Calculated properties

| Crystal | Space group | Case | Functional | Result |
|---|---|---|---|---|
| HgMnAl₄Se₈ | P-4, #81 | - | r²SCAN+rVV10 shifted to the HSE06 gap | refractive index extrapolated to infinite wavelength 2.43; high-frequency dielectric constant ε∞ 5.88; refractive index n (λ = 589 nm) 2.58; Δn (long-wavelength limit) 0.030; Δn(589 nm) 0.040; direct absorption onset at α = 1 μm⁻¹ 2.80 eV |
| La3BiO3 | C2/m | - | DFT (r2SCAN) | conduction-band effective mass 1.30 m0 |
| V₄Sn₂CN | P-3m1, #164 | recoil-free γ-ray resonance absorption by tin-119 | DFT (r2SCAN) | isomer shift at Sn nuclei (CaSnO₃ or SnO₂ standard) 1.99 mm/s; Sn quadrupole splitting 2.38 mm/s; electric field gradient Vzz at Sn -28.7 ×10²¹ V/m²; EFG asymmetry parameter η at the Sn site 0.00 |
| Sr₂Cu₂O₅ | Pbam, #55 | - | DFT (r2SCAN) | electronic density of states at the Fermi level N(EF) 0.24 per eV per atom |
| Rh₂TaGe | Cmcm, #63 | - | DFT (r2SCAN) | enthalpy of formation -0.5 eV atom⁻¹ |
| manganese dihydrogen pyrophosphate | C2/c, #15 | - | r²SCAN+U | average Bader volume per Mn atom 10.3 Å3; average Bader volume per H atom 1.3 Å3; average Bader volume per P atom 2.9 Å3; average Bader volume per O atom 15.9 Å3 |
| C4H18B2P2 | P21/c | - | r²SCAN+rVV10 shifted to the HSE06 gap | direct absorption onset at α = 1 μm⁻¹ 6.94 eV; theoretical optical absorption onset relative to Eg 0.12 eV; direct absorption onset at α = 10 μm⁻¹ 7.07 eV; absorption coefficient at 589 nm from direct transitions 0.00 per μm; photovoltaic efficiency limit of a 0.5 μm film from direct optical transitions 0.0 % |
| InTaF6 | P1 | - | DFT (r2SCAN) | closest Ta–F contact distance 1.90 Å; closest In–F contact distance 2.75 Å |